Simulation summary

hybrid DFT (HSE06) run on a-Al2O3/a-InGaZnO4 stack, added Fe atom (bonded to 5 O at 1.81 to 2.05 Å; 2.3 Å into the amorphous InGaZnO4 from the interface) at Fe on Ga's site with added H (charge +1; spin moment 5 μB; 1.6 Å into the amorphous InGaZnO4 from the interface) in a stack (remark: one small model of the interface) finished: ground-state IAO charge of Fe = 1.75 e